formula, case, theory, remark, "min(apc, bpc, cpc) [Å]", intermediate-length cell edge in the pseudocubic setting [Å], length of the longest pseudocubic cell edge [Å]
monoclinic (P21/c) Hf0.5Zr0.5O2 with Ce on 6.25% of the cation sites, "clamped to the polar phase's (001) plane at +2% biaxial strain, in its own lowest orientation, one quasi-random Hf15Zr15Ce2O64 cell", r²SCAN, not checked against measurements, 5.174, 5.180, 5.392
t-Hf₀.₅Zr₀.₅O₂ (space group P42/nmc) co-doped with 6.25% Gd and 3.12% Si on cation sites plus 1.56% compensating V_O per O site, "relaxed lattice parameters and positions (zero stress), one Zr₁₅Hf₁₄Gd₂SiO₆₃ SQS, no configurational averaging", r²SCAN, not checked against measurements; the tetragonal cell has distorted in this method, 5.104, 5.106, 5.210
monoclinic P21/c Hf₀.₅Zr₀.₅O₂ with 6.25% cation-site Sc doping and 1.56% of O sites vacant for charge compensation, "epitaxially strained to the (111) plane of the polar phase at +2% biaxial strain, in its own lowest-energy orientation, single Hf₁₅Zr₁₅Sc₂O₆₃ SQS", r2SCAN+rVV10, not checked against measurements, 4.958, 5.117, 5.311
"HfO₂ + 3.12 at.% Ca (cation basis), orthorhombic Pbca, antipolar, with 1.56% of O sites empty to balance the dopant charge", "epitaxially strained to the (111) plane of the polar phase at -2% biaxial strain, in its own lowest-energy orientation, single Hf₃₁CaO₆₃ SQS", LDA, not checked against measurements, 4.925, 4.989, 5.145
"monoclinic (P21/c) ZrO2 with Ge on 12.5% of the cation sites, with the dopants clustered on neighbouring sites", "stress-free, Zr28Ge4O64 cell", r²SCAN, not checked against measurements; the monoclinic phase is strongly distorted, 5.086, 5.120, 5.381
polar orthorhombic (Pca21) ZrO2 with Sr on 3.12% of the cation sites and compensating vacancies on 1.56% of the O sites, "clamped to the polar phase's (001) plane at -1% biaxial strain, in its own lowest orientation, one quasi-random Zr31SrO63 cell", r²SCAN, not checked against measurements, 5.027, 5.153, 5.244
t-Hf₀.₅Zr₀.₅O₂ (space group P42/nmc) co-doped with 6.25% Al and 6.25% Gd on cation sites plus 3.12% compensating V_O per O site, "relaxed lattice parameters and positions (zero stress), one Hf₁₄Zr₁₄Al₂Gd₂O₆₂ SQS, no configurational averaging", HSE06, "not checked against measurements; the tetragonal cell is distorted, and is tetragonal only on average", 5.100, 5.104, 5.162
tetragonal (P42/nmc) ZrO₂:Lu with Lu at a cation-site fraction of 6.25% and compensating V_O at an O-site fraction of 1.56%, "epitaxially strained to the (111) plane of the polar phase at -2% biaxial strain, in its own lowest-energy orientation, single Zr₃₀Lu₂O₆₃ SQS", LDA, not checked against measurements, 5.016, 5.023, 5.093
tetragonal (P42/nmc) Hf₀.₅Zr₀.₅O₂:Al with Al at a cation-site fraction of 6.25% and compensating V_O at an O-site fraction of 1.56%, "epitaxially strained to the (001) plane of the polar phase at -3% biaxial strain, in its own lowest-energy orientation, single Hf₁₅Zr₁₅Al₂O₆₃ SQS", PBEsol, "not checked against measurements; the tetragonal cell is distorted, and is tetragonal only on average", 4.864, 5.073, 5.249
non-polar Pbcn phase of Hf₀.₇₅Zr₀.₂₅O₂, "relaxed lattice parameters and positions (zero stress), one Hf₂₄Zr₈O₆₄ SQS, no configurational averaging", r²SCAN, -, 4.925, 5.226, 5.738
Ti-doped polar orthorhombic ZrO₂ (Pca2₁) with Ti on 6.25% of cation sites, "epitaxially strained to the (111) plane of the polar phase at +1% biaxial strain, in its own lowest-energy orientation, single Zr₃₀Ti₂O₆₄ SQS", r²SCAN, not checked against measurements, 5.067, 5.095, 5.322
"monoclinic HfO₂, space group P21/c, with Y on 12.5% and Nb on 12.5% of cation sites", "relaxed lattice parameters and positions (zero stress), one Hf₂₄Y₄Nb₄O₆₄ SQS, no configurational averaging", r2SCAN+rVV10, not checked against measurements, 5.107, 5.211, 5.267
antipolar orthorhombic (Pbca) Hf0.5Zr0.5O2 with Ca on 3.12% of the cation sites and compensating vacancies on 1.56% of the O sites, "clamped to the polar phase's (001) plane at +1% biaxial strain, in its own lowest orientation, one quasi-random Zr16Hf15CaO63 cell", r²SCAN, not checked against measurements, 5.002, 5.106, 5.322
monoclinic P21/c HfO₂ with 6.25% cation-site Al doping and 1.56% of O sites vacant for charge compensation, "epitaxially strained to the (001) plane of the polar phase at +2% biaxial strain, in its own lowest-energy orientation, single Hf₃₀Al₂O₆₃ SQS", PBEsol, not checked against measurements, 5.098, 5.101, 5.323
monoclinic (P21/c) Hf0.5Zr0.5O2 with Gd on 6.25% of the cation sites and compensating vacancies on 1.56% of the O sites, "clamped to the polar phase's (001) plane at +2% biaxial strain, in its own lowest orientation, one quasi-random Hf15Zr15Gd2O63 cell", r²SCAN, not checked against measurements, 5.172, 5.181, 5.390
ferroelectric Pca21-phase HfO₂ with uncompensated V_O (3.12% of O sites), "epitaxially constrained to the polar phase's 0% biaxially strained (001) plane, in its own most stable orientation, Hf₃₂O₆₂ cell", r2SCAN+rVV10, not checked against measurements, 5.015, 5.025, 5.230